{"formula": "PbAgTb", "sg": "P6_3mc, No. 186", "xc": "r2SCAN meta-GGA", "interband ε2 (0.5 eV)": 4.0, "interband ε2 (0.75 eV)": 12, "interband ε2 (1 eV)": 24, "interband ε2 (1.25 eV)": 17, "interband ε2 (1.5 eV)": 18, "interband ε2 (2 eV)": 30}
{"formula": "Ga4CuPd3Sr2", "sg": "P-4m2, No. 115", "xc": "r2SCAN meta-GGA", "interband ε2 (0.5 eV)": 82, "interband ε2 (0.75 eV)": 54, "interband ε2 (1 eV)": 36, "interband ε2 (1.25 eV)": 26, "interband ε2 (1.5 eV)": 22, "interband ε2 (2 eV)": 11}
{"formula": "Au4Cu2Pd3", "sg": "C2/m, No. 12", "xc": "r2SCAN meta-GGA", "interband ε2 (0.5 eV)": 30, "interband ε2 (0.75 eV)": 16, "interband ε2 (1 eV)": 20, "interband ε2 (1.25 eV)": 22, "interband ε2 (1.5 eV)": 21, "interband ε2 (2 eV)": 15}
{"formula": "PdSr2Sb2", "sg": "C2/m, No. 12", "xc": "r2SCAN+rVV10", "interband ε2 (3 eV)": 11, "interband ε2 (5 eV)": 6.9}
{"formula": "Cr4BeCuS8", "sg": "F-43m, No. 216", "xc": "r2SCAN meta-GGA", "interband ε2 (3 eV)": 9.4, "interband ε2 (5 eV)": 6.3}
{"formula": "NiTi2B2", "sg": "Cmmm, No. 65", "xc": "r2SCAN meta-GGA", "interband ε2 (0.5 eV)": 47, "interband ε2 (0.75 eV)": 29, "interband ε2 (1 eV)": 19, "interband ε2 (1.25 eV)": 21, "interband ε2 (1.5 eV)": 18, "interband ε2 (2 eV)": 19}
{"formula": "Al4InZn3Ba2", "sg": "P-4m2, No. 115", "xc": "r2SCAN meta-GGA", "interband ε2 (3 eV)": 15, "interband ε2 (5 eV)": 5.0}
{"formula": "Ag5Y6Sb", "sg": "Immm, No. 71", "xc": "r2SCAN meta-GGA", "interband ε2 (3 eV)": 9.2, "interband ε2 (5 eV)": 5.3}
{"formula": "AlZn5Ag6", "sg": "Cmmm, No. 65", "xc": "r2SCAN meta-GGA", "interband ε2 (3 eV)": 12, "interband ε2 (5 eV)": 2.8}
{"formula": "Hf4CO", "sg": "I4_1md, No. 109", "xc": "r2SCAN meta-GGA", "interband ε2 (3 eV)": 11, "interband ε2 (5 eV)": 8.8}
{"formula": "In2NiMg2", "sg": "I4_1/amd, No. 141", "xc": "r2SCAN meta-GGA", "interband ε2 (0.5 eV)": 80, "interband ε2 (0.75 eV)": 38, "interband ε2 (1 eV)": 27, "interband ε2 (1.25 eV)": 26, "interband ε2 (1.5 eV)": 18, "interband ε2 (2 eV)": 19}
{"formula": "ordered Mg4In0.5Ga2.5", "sg": "I-4, No. 82", "xc": "r2SCAN meta-GGA", "interband ε2 (0.5 eV)": 207, "interband ε2 (0.75 eV)": 120, "interband ε2 (1 eV)": 78, "interband ε2 (1.25 eV)": 55, "interband ε2 (1.5 eV)": 40, "interband ε2 (2 eV)": 19}
{"formula": "Pd3Ba4", "sg": "R-3m, No. 166", "xc": "r2SCAN meta-GGA", "interband ε2 (3 eV)": 9.5, "interband ε2 (5 eV)": 4.5}
{"formula": "AsP", "sg": "R-3m, No. 166", "xc": "r2SCAN+rVV10", "interband ε2 (0.5 eV)": 9.8, "interband ε2 (0.75 eV)": 13, "interband ε2 (1 eV)": 17, "interband ε2 (1.25 eV)": 19, "interband ε2 (1.5 eV)": 16, "interband ε2 (2 eV)": 15}
{"formula": "CuNi3Y2", "sg": "P6_3/mmc, No. 194", "xc": "r2SCAN meta-GGA", "interband ε2 (3 eV)": 13, "interband ε2 (5 eV)": 6.0}
{"formula": "Ga2Mg2Y", "sg": "I4/mmm, No. 139", "xc": "r2SCAN meta-GGA", "interband ε2 (0.5 eV)": 58, "interband ε2 (0.75 eV)": 50, "interband ε2 (1 eV)": 35, "interband ε2 (1.25 eV)": 34, "interband ε2 (1.5 eV)": 32, "interband ε2 (2 eV)": 17}